DFT results

compound & space group & method & result \\
\hline
LiTl3Te2 & Ibam & r2SCAN+rVV10 & D(EF) with spin-orbit interaction 0.01 per eV per atom \\
Cu2Sc2Ge4O13 & P21/m & r²SCAN & single-crystal elastic constant C44 40.0 GPa; single-crystal elastic constant C55 55.0 GPa; single-crystal elastic constant C66 36.3 GPa; single-crystal elastic constant C15 8.3 GPa; single-crystal elastic constant C25 16.2 GPa; single-crystal elastic constant C35 4.9 GPa \\